[AM05] Zn4SSeTe2 (I-42m): volume = 24.4 Å³/atom
[BEEF-vdW] monoclinic WMo2STe5 (Cm, #8): volume = 26.2 Å³/atom